Within GGA-PBEsol, the Cs3BP2(110) surface [C2/c] (film 13.2 angstroms in thickness) is found to have an E_vac − E_CBM of 1.15 eV.
A neutral Zn-site vacancy (site 2 of 6) in Mg3Zn8Ga [Cm] (36-atom supercell) was studied in HSEsol, where its electronic density of states near the Fermi level (within about 0.4 eV) equals 0.256 states/eV per atom.
Within GGA-PBEsol, a Cl dopant on a Si site (site 1 of 3) in orthorhombic barium disilicide (dopant: Cl, 6.25%) (remark: doubtful) is found to have a total spin moment per cell of 0.333 Bohr magnetons and a maximum site-projected spin moment of 0.029 Bohr magnetons.
Neutral interstitial Cs in Cs2BiCl5 [I4mm] (32 atoms per supercell, pure elements as reference) was studied in r²SCAN, where its ΔE_f equals -1.05 eV.
Within SevenNet-l3i5 (machine-learned potential), Ti5TaN6 [C2/m] is found to have a shear modulus (VRH average) of 126.7 GPa, a VRH Young's modulus of 332.6 GPa, a Poisson's ratio ν_H in the Hill approximation of 0.313, a longitudinal wave speed c_L in a polycrystal of 8.087 km/s, a v_t (polycrystal) of 4.221 km/s and a Debye temperature Θ_D from the average sound velocity of 656.6 K.
Within PET-OMAD-S (machine-learned potential), BaGeP2 [I-42d] (remark: without LO-TO splitting) is found to have an ω_max(Γ) of 366 1/cm.
Within HSE, the Ba2Sr2P2O(100) surface [I4/mmm] (film 4.8 angstroms in thickness) is found to have an E_vac − E_VBM of 2.47 eV.
Within PET-OMAD-S (machine-learned potential), YAu3 [Pmmn] is found to have an E_f of -0.72 eV/atom.